Calculations on Ba2Sr2P2O (I4/mmm) with HSE06 yield a calculated least direct gap of 1.24 eV and a calculated band gap with spin-orbit coupling of 1.20 eV. With r2SCAN, we obtain for Cs2Zn(SO4)2·6H2O (P2_1/c) a distance to the next valence band of 0.00 eV. With r²SCAN+rVV10 shifted to the HSE06 gap, we obtain for RbK2AsCl6 (R3) a refractive index at long wavelengths of 1.78, an electronic permittivity of 3.17, a refractive index at 589 nm of 1.84, a birefringence at long wavelengths of 0.011, a birefringence at 589 nm of 0.011 and a Abbe number of 19. Calculations on V3AuC (Pm-3m) with r2SCAN yield a permittivity at 633 nm (ε1) of 1.5 and a permittivity at 633 nm (ε2) of 28. Calculations on AuBi (P6_3/mmc) with r²SCAN+rVV10 yield a permittivity at 633 nm (ε1) of -9.3 and a permittivity at 633 nm (ε2) of 10. With r2SCAN, we obtain for CePaN2Te (I4mm) a formation energy of -1.94 eV/atom. Calculations on La2GaSi2 (C2/m) with r2SCAN yield a mean Bader charge (La) of 1.37 e, a mean Bader charge (Ga) of -0.55 e and a mean Bader charge (Si) of -1.10 e. With r2SCAN, we obtain for Ba2Pd6PtSi (C2/m) a mean Bader basin volume (Ba) of 25.5 Å³, a mean Bader basin volume (Pd) of 20.9 Å³, a mean Bader basin volume (Pt) of 25.1 Å³ and a mean Bader basin volume (Si) of 12.4 Å³. With r2SCAN, we obtain for LaRuZn (P2_1/c) a mean interband ε2 from 800 to 2500 nm of 38. Calculations on CsK2PtO2 (Pnnm) with r²SCAN+rVV10 yield an electron density of states mass of 6.2 m_e, an effective density of conduction states at 300 K of 3.9e+20 per cm³, a distance to the next conduction band of its spin of 0.00 eV, a distance to the conduction bottom of the other spin of 1.19 eV, a hole mass of 10 m_e and a hole density of states mass of 10 m_e. Calculations on KCuCo3O8 (C2/m) with r²SCAN+U yield a density of 3.80 g/cm³. With r2SCAN, we obtain for AgZnF3 (R-3c) a hole mass (in the ab plane) of 6.3 m_e and a hole mass (along c) of 32 m_e. Calculations on MgFe6Al6 (Immm) with r2SCAN yield a nearest neighbours (Fe–Fe) of 2.48 Å, a nearest neighbours (Fe–Al) of 2.52 Å and a nearest neighbours (Mg–Al) of 2.78 Å. With r²SCAN+rVV10, we obtain for the 151Eu Mössbauer spectrum of C9H10EuNO12 (P-1) an isomer shift against EuF3 (Eu) of 0.8 mm/s. Calculations on Ti6PtGa5 (Immm) with r2SCAN yield a states at the Fermi level per eV per atom of its element (Ti 3d) of 0.94, a states at the Fermi level per eV per atom of its element (Pt 5d) of 0.38, a states at the Fermi level per eV per atom of its element (Ga 4s) of 0.020 and a states at the Fermi level per eV per atom of its element (Ga 4p) of 0.17. Calculations on Co2Pt3Zn (P4/mmm) with r2SCAN yield a magnetisation of 0.71 T and a spin polarisation at Fermi level of -51 %. With r2SCAN, we obtain for TiMnRhGa (I-4m2) a volume of 14.3 Å³/atom. Calculations on Ba5InTe6 (C2/m) with r²SCAN+rVV10 yield an energy above hull of 92 meV/atom, a cohesive energy of 4.14 eV/atom, a density of 5.25 g/cm³ and a formation energy with spin-orbit coupling of -1.737 eV/atom. With r2SCAN, we obtain for Cr3CoAs4 (P2/m) a mean Bader basin volume (Cr) of 10.9 Å³, a mean Bader basin volume (Co) of 11.3 Å³ and a mean Bader basin volume (As) of 20.9 Å³. With r2SCAN, we obtain for BaYTl2 (P4/mmm) a reflectance (450 nm) of 53 %, a reflectance (550 nm) of 60 %, a reflectance (633 nm) of 63 % and a reflectance (650 nm) of 63 %. With r2SCAN, we obtain for Hf3NbC4 (Cmmm) an electrons per atom (filled shells, Hf 5d) of 2.8, an electrons per atom (filled shells, Nb 4d) of 3.8, an electrons per atom (filled shells, C 2p) of 3.3 and a band centre from the Fermi level (filled shells, C 2p) of -3.56 eV. With r2SCAN, we obtain for ScRhAl (P-62m) a permittivity at 633 nm (ε1) of -1.8 and a permittivity at 633 nm (ε2) of 17. With r2SCAN, we obtain for SrPdZn2Ge (Imm2) a mean Bader charge (Sr) of 1.40 e, a mean Bader charge (Pd) of -0.71 e, a mean Bader charge (Zn) of -0.07 e and a mean Bader charge (Ge) of -0.55 e. Calculations on K2Np2VS6 (C2/m) with r²SCAN+rVV10 yield a quadrupole coupling size (V) of 2.56 MHz and a highest NQR line (V) of 0.544 MHz.